{"formula": "Hf5ZrSe3", "sg": "R3", "xc": "PBEsol", "formation energy from the elements [eV atom⁻¹]": -0.81}
{"formula": "CsRb3P2Br10", "sg": "Pmm2", "xc": "r2SCAN+D4", "formation energy from the elements [eV atom⁻¹]": -1.35}
{"formula": "BaScTi2O6", "sg": "P4/mmm", "xc": "rSCAN", "remark": "doubtful: it includes the strain energy of another functional's geometry", "formation energy from the elements [eV atom⁻¹]": -3.26}
{"formula": "Ag2ZnSiO4", "sg": "I-4", "xc": "r²SCAN", "formation energy from the elements [eV atom⁻¹]": -1.63}
{"formula": "Hg5Cu3", "sg": "P4/mmm", "xc": "PBEsol", "formation energy from the elements [eV atom⁻¹]": 0.13}
{"formula": "RhIn3", "sg": "P4_2/mnm", "xc": "r²SCAN", "formation energy from the elements [eV atom⁻¹]": -0.38}
{"formula": "Co4CuIn5", "sg": "P4/mmm", "xc": "r²SCAN", "remark": "doubtful", "formation energy from the elements [eV atom⁻¹]": 0.14}
{"formula": "IrNi6Ag", "sg": "P4/mmm", "xc": "HSE06", "formation energy from the elements [eV atom⁻¹]": 0.08}